formula, system, method, remark, change in specific resistance relative to the clean grain boundary [fΩ m²], area-normalized resistance [fΩ m²], mean electron reflectivity [%], Landauer conductance per unit area [×10¹⁵ S/m²]
Ta at the Σ7 (321) symmetric tilt boundary with a [1̄11] tilt axis in bcc molybdenum, "substituting for Mo, 2.69 solute atoms per nm²", r²SCAN + Landauer transport, this method missed its lab check on pure metals' clean boundaries; may not be converged, 0.065, 0.832, 49.8, 0.5981
Ru in fcc Cu (at the Σ3 (112)[11̄0] STGB), "substituting for Cu, 1.6 solute atoms per nm²", LAK + Landauer transport, the same calculation in r2SCAN missed its lab check on pure metals' clean boundaries; may not be converged, 0.211, 0.320, 26.5, 0.8270
F at the Σ9 (221)[1-10] symmetric tilt grain boundary in fcc Rh, "substituting for Rh, 2.31 solute atoms per nm²", r²SCAN + Landauer transport, this method missed its lab check on pure metals' clean boundaries; may not be converged, 0.051, 0.455, 50.7, 1.113
interstitial H at the Σ3 (112)[1-10] symmetric tilt grain boundary in CsCl-type NiAl, 2.49 solute atoms per nm², PBEsol + Landauer transport, the same calculation in r2SCAN missed its lab check on pure metals' clean boundaries, 0.024, 0.304, 24.2, 0.7956
Mo at the (10-11)[1-210] symmetric tilt grain boundary in hcp Ru, "substituting for Ru, 2.53 solute atoms per nm²", r²SCAN + Landauer transport, this method missed its lab check on pure metals' clean boundaries; may not be converged, 0.059, 0.343, 35.8, 1.043
C at the Σ9 (221)[1-10] symmetric tilt grain boundary in fcc Ir, "interstitial, 2.25 solute atoms per nm²", PBEsol + Landauer transport, the same calculation in r2SCAN missed its lab check on pure metals' clean boundaries; may not be converged, 0.071, 0.681, 57.4, 0.8425
S_Al substitution at the Σ3 (111)[11̄0] STGB in CsCl-type RuAl, 6.49 solute atoms per nm², r²SCAN + Landauer transport, this method missed its lab check on pure metals' clean boundaries; may not be converged, 0.36, 1.86, 72.1, 0.3872
Ni on the Si site at the Σ11 (113)[11̄0] symmetric tilt grain boundary of fluorite-structured CoSi₂, 1.07 solute atoms per nm², r²SCAN + Landauer transport, this method missed its lab check on pure metals' clean boundaries; may not be converged, -0.33, 1.66, 57.0, 0.3444